NiSrGe2 (space group R-3m, no. 166), (11-20) surface, thickness t = 6.0 Å
functional: r²SCAN+rVV10
surface energy per unit area: 1.05 J/m2

AuV4SiC2 (space group P-6m2, no. 187), (11-20) surface, thickness t = 7.3 Å
functional: GGA-PBEsol
surface energy per unit area: 2.90 J/m2

InNiPtHf (space group F-43m, no. 216), (110) surface, thickness t = 11.3 Å
functional: MACE-MPA-0 (machine-learned potential)
surface energy per unit area: 1.16 J/m2

GaV2C MAX phase, (11-20) surface, thickness t = 7.3 Å
functional: LDA
remark: doubtful: it includes the strain energy of another functional's geometry
surface energy per unit area: 3.11 J/m2

Ca2GeS4 (space group Fddd, no. 70), (001) surface, thickness t = 11.3 Å
functional: r²SCAN+D3(BJ)
surface energy per unit area: 0.56 J/m2

Zn3Ir2Ca3 (space group Cmcm, no. 63), (001) surface, thickness t = 14.8 Å
functional: MACE-MPA-0 (machine-learned potential)
surface energy per unit area: 0.73 J/m2

Mo2TaTi (space group Cmcm, no. 63), (001) surface, thickness t = 9.0 Å
functional: GGA-PBEsol
surface energy per unit area: 2.59 J/m2

Mn3Co5Ni2 (space group P4/mmm), (110) surface, 6.9 Å film
functional: BEEF-vdW
remark: not the ground state; doubtful: it includes the strain energy of another functional's geometry
surface energy per unit area: 1.92 J/m2